[HSE06+D3] C₁₂H₁₄Cl₂N₂O₈ in P1̄, at 3 gigapascals: calculated minimum direct band gap = 4.753 eV
[DFT-HSE06] NbSe₂Cl₂, two-dimensional (2D) nanosheet, uniaxially strained in-plane by -2%, normal to a shortest lattice vector: calculated minimum direct band gap = 2.233 eV, E(ε) − E(0) = 2.813 meV/atom, uniaxial stress as force per unit width (positive for tension) = -1.183 N/m